compound; symmetry; functional; magnetic moment per atom [μB per atom]
Ti4NiBe3; Im-3m; r2SCAN; 0.27
suolunite (Ca2Si2O5(OH)2·H2O); Fdd2; r2SCAN; 0.00
PdIn2Se4; Imma; r2SCAN+rVV10; 0.00
Y3Co6Al2; Im-3m; r2SCAN; 0.60